Calculations on Hf substituting for Ta in Ta2W3Mo2 (C2/m) (1 in 8) with HSE06 (remark: doubtful: it includes the strain energy of another functional's geometry) yield an energy of substitution of 1.00 eV.
Calculations on Cs$_{2}$CaCd$_{2}$S$_{4}$(010) surface (C2/m, No. 12) (6.3 Å film) with HSE06 (remark: doubtful: the cell's symmetry or starting geometry may have kept it from a lower structure) yield a ⟨d$_{NN}$⟩ of 2.684 angstrom, a geometric slab thickness excluding atomic radii of 4.731 angstrom and a closest atom–atom distance of 2.322 angstrom.